First-principles data

According to r2SCAN+rVV10, indium oxyfluoride [Fddd] has a net spin moment of 0.00 Bohr magnetons per atom. At the r2SCAN meta-GGA level, PdPtCu [P3m1] shows a net spin moment of 0.00 Bohr magnetons per atom.